Simulation summary

formula  space group  system  method  remark  result
Cu₉PtZn₂Ni₃  Cm  -  PET-OMat-S (machine-learned potential)  -  Hill-averaged shear modulus G_H 52.57 GPa; Hill-averaged Young's modulus 141.5 GPa; Poisson's ratio (Hill) 0.346; isotropic aggregate V_P 4.772 km/s; transverse elastic wave velocity in the polycrystal 2.317 km/s; Debye temperature Θ_D from the average sound velocity 337.3 K
MgNaSb  P4/nmm  +2% axial strain along [110] at fixed cross-section  HSE06@PBE  -  calculated E_g (direct) 1.739 eV
Ba2SrScTi2O9  P-3m1  -  mBEEF  -  heat of formation -3.3 eV per atom
fcc Ar  -  -  rMGGAC  doubtful  harmonic average of the effective mass of holes over crystal directions 3.821 m₀
AlInS₂Se  Cmc2₁  ε_biax = +1.5% in the (010) plane  HSE06+D3  -  calculated energy band gap 2.5 eV
Na2PdNiO4  P2/m  spins up-up-down  GGA-PBEsol  -  density of states N(E) averaged over approximately E_F ± 0.4 eV 0.396 states/eV per atom; spin polarization near the Fermi level 10.22 %; largest atomic spin magnetic moment 1.422 Bohr magnetons; total energy relative to the ferromagnetically initialised calculation 12.14 meV per Ni atom
Nb3Cu2Al4  C2/m  -  PET-OMAD-S (machine-learned potential)  -  volume 15 A^3/atom
C₁₄H₁₆Cl₂N₂O₆  P-1  ε_biax = -2.4% in the (100) plane  r2SCAN+D3(BJ)  -  first-shell C bond distance (max.) 1.516 Å